Calculated properties

H2O adsorbate on a bare β-Ga2O3(010) slab, undissociated, 0.73 molecules/nm² by r2SCAN+rVV10 (remark: the surface is metastable, as it has a lower form) -> shortest O-Ga bond length between adsorbate and surface 1.94 Å, minimum H···O distance of the O–H···O hydrogen bonds donated by the adsorbate 1.37 Å, largest adsorption-induced change in O-H bond length 0.140 Å